{"formula": "BaInSn", "sg": "Imm2", "xc": "r2SCAN", "plasma frequency [eV]": 1.37, "vF,rms [×10⁵ m/s]": 4.78, "ρ0λ product [×10⁻¹⁶ Ω m²]": 133, "min. plasma freq. [eV]": 1.14, "highest plasma frequency ωp in any direction [eV]": 1.56, "resistivity–mean free path product along the best axis [×10⁻¹⁶ Ω m²]": 108}
{"formula": "MgAg₈Ga₂", "sg": "C2/m", "xc": "r2SCAN", "plasma frequency [eV]": 6.73, "vF,rms [×10⁵ m/s]": 10.8, "ρ0λ product [×10⁻¹⁶ Ω m²]": 12.4, "min. plasma freq. [eV]": 6.36, "highest plasma frequency ωp in any direction [eV]": 7.02, "resistivity–mean free path product along the best axis [×10⁻¹⁶ Ω m²]": 11.6}
{"formula": "Co₆OF₁₁", "sg": "Amm2", "xc": "r2SCAN+U shifted to the HSE06 gap", "refractive index along the a axis at 589 nm": 1.68, "refractive index along the b axis at 589 nm": 1.60, "index of refraction along c at a wavelength of 589 nm": 1.96}
{"formula": "CsAlH4", "sg": "Pnma", "xc": "r2SCAN", "enthalpy of formation [eV/atom]": -0.30, "measured": "CsAlH4 (phase not stated): formation enthalpy -165 kJ/mol (298 K)"}